First-principles data

formula; symmetry; case; functional; remark; result
N₂TaTi; I4₁/amd, #141; -; PET-OMAD-S (machine-learned potential); -; total energy with respect to the R3̄m structure -3.92 meV/atom
HfO₈Si₂Sn; P3, #143; -; DFT (PBE); -; hole effective mass mh* harmonically averaged over directions 1.587 m₀
CrO₃; Ama2, #40; -; PBE+D3(BJ); -; distance from O to its farthest first-shell neighbor 1.756 Å
Mg₃O₄Zn; Pm3̄m, #221; -; r2SCAN meta-GGA; -; "density ρ 4.475 g cm⁻³; avg. NN distance rNN 2.109 Å; a 4.218 Å; average of the 6 shortest interatomic distances from the Zn site 2.109 Å"
WMoS2Se2; P-6m2; +1% biaxial strain in the (0001) plane, other dimensions held; PBE+D3(BJ); -; "avg. NN distance rNN 2.476 Å; shortest center-to-vertex distance in the Se coordination polyhedron 2.529 Å; distance from Se to its farthest first-shell neighbor 2.529 Å"
cubic AlF₃; -; +1% biaxial strain in the (001) plane; r2SCAN meta-GGA; doubtful; hole effective mass mh* harmonically averaged over directions 2.290 m₀
In6PAs5; P3m1; +2.4% biaxial strain in the (0001) plane, other dimensions held; DFT (PBEsol); -; "total energy per atom referenced to zero strain 12.71 meV/atom; mean in-plane stress σ∥ (positive = tensile) 2.918 GPa"
AlInSb₂; R3m, #160; -; DFT (PBE); -; "a 4.541 Å; c lattice constant 22.26 Å; density ρ 4.828 g cm⁻³; avg. NN distance rNN 2.736 Å; shortest center-to-vertex distance in the Sb coordination polyhedron 2.688 Å; distance from Sb to its farthest first-shell neighbor 2.866 Å"